DFT results

| crystal | space group | system | method | result |
|---|---|---|---|---|
| ZrHfPb₂O₆ | R3m, #160 | - | SevenNet-l3i5+D3(BJ) (machine-learned potential) | frequency of the lowest Γ-point optical mode (negative values denote imaginary frequencies) -94.34 cm-1 |
| NiCu2Al3 | P4/mmm | - | PET-OMat-S (machine-learned potential) | frequency of the lowest Γ-point optical mode (negative values denote imaginary frequencies) 117.8 cm-1 |
| yttrium chloride | - | two-dimensional crystal | DFT-r2SCAN | frequency of the lowest Γ-point optical mode (negative values denote imaginary frequencies) 58.59 cm-1 |
| SnGeSi₂O₈ | Immm, #71 | - | MACE-MPA-0 (machine-learned potential) | frequency of the lowest Γ-point optical mode (negative values denote imaginary frequencies) 138.4 cm-1 |
| lonsdaleite germanium | - | (0001) in-plane biaxial strain of +1.5% | Tersoff (force field) | frequency of the lowest Γ-point optical mode (negative values denote imaginary frequencies) 107.4 cm-1 |
| GaB2AsSb2 | Imm2 | - | PET-OMAD-S+D3(BJ) (machine-learned potential) | frequency of the lowest Γ-point optical mode (negative values denote imaginary frequencies) 86.57 cm-1 |
| Sn2ZrTiO6 | Pmm2 | - | DFT-PBE | frequency of the lowest Γ-point optical mode (negative values denote imaginary frequencies) -38.93 cm-1 |
| Al₂AsBi | P3m1, #156 | at the lattice parameters of Al₂AsSb | DFT-PBEsol | frequency of the lowest Γ-point optical mode (negative values denote imaginary frequencies) 32.35 cm-1 |
| Hf₄La₂LiNaO₁₂ | P1, #1 | - | MACE-MPA-0 (machine-learned potential) | frequency of the lowest Γ-point optical mode (negative values denote imaginary frequencies) 66.93 cm-1 |
| cubic SrZrO3 | Pm-3m | - | DFT-PBEsol | frequency of the lowest Γ-point optical mode (negative values denote imaginary frequencies) -79.60 cm-1; mean electronic dielectric constant ε∞ 4.640; mean long-wavelength refractive index 2.154; extraordinary minus ordinary refractive index 0.000 |
| NbTa₃S₈ | - | two-dimensional crystal, isotropic in-plane strain of +3% | DFT-PBEsol | frequency of the lowest Γ-point optical mode (negative values denote imaginary frequencies) 86.21 cm-1 |
| γ′-Co₃Ti | - | - | MACE-MPA-0 (machine-learned potential) | frequency of the lowest Γ-point optical mode (negative values denote imaginary frequencies) 155.5 cm-1 |
| ScYAl2O6 | I-42m | - | SevenNet-l3i5 (machine-learned potential) | frequency of the lowest Γ-point optical mode (negative values denote imaginary frequencies) -231.3 cm-1 |
| BiPb₂ScO₆ | Fm3̄m, #225 | - | DFT-PBE | frequency of the lowest Γ-point optical mode (negative values denote imaginary frequencies) -174.8 cm-1 |
| ScIn3N4 | Pm-3m | -1.5% biaxial strain in the (001) plane | DFT-PBEsol | frequency of the lowest Γ-point optical mode (negative values denote imaginary frequencies) 110.1 cm-1 |
| SnSi₂Ge₃ | I4̄m2, #119 | (001) in-plane biaxial strain of +2% | DFT-PBE | frequency of the lowest Γ-point optical mode (negative values denote imaginary frequencies) 61.73 cm-1 |
| PbZnSe2 | R-3m | - | DFT (LDA) | frequency of the lowest Γ-point optical mode (negative values denote imaginary frequencies) 17.92 cm-1 |
| AlScN₂ | R3m, #160 | (101̄0) in-plane biaxial strain of -0.75% | DFT-PBEsol | frequency of the lowest Γ-point optical mode (negative values denote imaginary frequencies) 158.1 cm-1; mean electronic dielectric constant ε∞ 6.003; mean long-wavelength refractive index 2.450 |
| Mo2S3Se | P3m1 | - | DFT (LDA) | frequency of the lowest Γ-point optical mode (negative values denote imaginary frequencies) 36.11 cm-1 |
| Mg2Zn3O5 | Cm | - | SevenNet-0 (machine-learned potential) | frequency of the lowest Γ-point optical mode (negative values denote imaginary frequencies) 110.6 cm-1 |
| MoWSe₄ | Pmmn, #59 | - | GFN1-xTB (tight binding) | frequency of the lowest Γ-point optical mode (negative values denote imaginary frequencies) 20.86 cm-1 |
| ZrHfN | Cmmm, #65 | uniaxially strained by +2% along [010], zero transverse strain | DFT-PBEsol | frequency of the lowest Γ-point optical mode (negative values denote imaginary frequencies) 25.00 cm-1 |
| AlInN₂ | P3m1, #156 | (0001) in-plane biaxial strain of -2% | DFT (LDA) | frequency of the lowest Γ-point optical mode (negative values denote imaginary frequencies) 141.0 cm-1 |
| MoSe2 | - | sheet, on the lattice of MoS2 | DFT (LDA) | frequency of the lowest Γ-point optical mode (negative values denote imaginary frequencies) 172.6 cm-1 |